* Ca4Al3GaO10 (space group Cm): N12 mean electron effective mass 0.48 m_e
* tetragonal Na2CdSiSe4 (space group I-42m, tetragonal): AM05 mean electron effective mass 0.19 m_e
* tetragonal Zn3Se2Te (space group I-4m2, tetragonal): r2SCAN+SOC mean electron effective mass 0.11 m_e
* trigonal Li2TeCl6 (space group P-31m, trigonal): HISS+SOC mean electron effective mass 1.18 m_e